Calculated properties

According to DD-PBE0 on HSE06 geometries, S_As–Ga_As in zincblende GaAs (F-43m) (charge 0, spin 1/2, about C1 symmetry, nucleus: As with 4 Ga at 2.45 to 2.49 Å, 3.94 Å from the atom with the most spin) (remark: sensitive to the k-mesh; the sign means little, as η is near 1) has a ⁷⁵As nuclear quadrupole coupling constant of -18.7 MHz.